{"formula": "ZnPt(NH3)4(C2O4)2·4H2O", "sg": "Immm, orthorhombic", "xc": "r2SCAN+rVV10", "electron effective mass along a [m_e]": 14, "effective electron mass in the b direction [m_e]": 21}
{"formula": "MgZrPd2Al2", "sg": "P-3m1, trigonal", "xc": "r2SCAN", "number of electrons in occupied 4d states per Zr atom": 3.1, "occupied Zr 4d band centre relative to EF [eV]": -2.09, "number of electrons in occupied 4d states per Pd atom": 9.3, "occupied Pd 4d band centre relative to EF [eV]": -3.72, "number of electrons in occupied 3p states per Al atom": 2.5, "occupied Al 3p band centre relative to EF [eV]": -2.85}
{"formula": "Cs6TeI2Br2", "sg": "C2/m", "xc": "r2SCAN+rVV10", "distance to the convex hull [meV/atom]": 97, "cohesive energy [eV/atom]": 2.84, "crystal density [g/cc]": 3.45, "formation energy with SOC [eV/atom]": -1.644}
{"formula": "LaNiPd2Ga4", "sg": "R-3m, rhombohedral", "xc": "r2SCAN", "mean Bader charge on lanthanum atoms [e]": 1.50, "mean Bader charge on nickel atoms [e]": -0.27, "mean Bader charge on palladium atoms [e]": -0.88, "mean Bader charge on gallium atoms [e]": 0.13}